Simulation summary

| formula | system | functional | remark | shortest cell edge in the pseudocubic setting [Å] | intermediate pseudo-cubic cell parameter [Å] | length of the longest pseudocubic cell edge [Å] |
|---|---|---|---|---|---|---|
| ZrO$_{2}$ in the tetragonal P42/nmc phase | coherent with the (111) plane of the polar phase at -1% biaxial strain, in its own most stable orientation | r2SCAN+rVV10 | not checked against measurements | 5.068 | 5.070 | 5.203 |
| t-HfO$_{2}$:Gd (P42/nmc) with 6.25% Gd on the cation sublattice and 1.56% charge-compensating V_O on the O sublattice | in-plane cell vectors of the polar phase's (001) plane scaled by -2% biaxial strain, own orientation of lowest energy, one special quasi-random Hf$_{30}$Gd$_{2}$O$_{63}$ cell | DFT-r2SCAN | not checked against measurements | 4.948 | 5.138 | 5.162 |
| tantalum and nitrogen co-doped monoclinic ZrO$_{2}$ (P21/c) with cation-site and anion-site dopant fractions of 6.25% and 3.12% respectively | fully relaxed, single Zr$_{30}$Ta$_{2}$O$_{62}$N$_{2}$ SQS | DFT-HSE06 | not checked against measurements | 5.139 | 5.184 | 5.321 |
| t-HfO$_{2}$:Dy (P42/nmc) with 12.5% Dy on the cation sublattice and 3.12% charge-compensating V_O on the O sublattice | fully relaxed, single Hf$_{28}$Dy$_{4}$O$_{62}$ SQS | DFT (LDA) | not checked against measurements; the tetragonal cell is distorted, and is tetragonal only on average | 5.056 | 5.058 | 5.074 |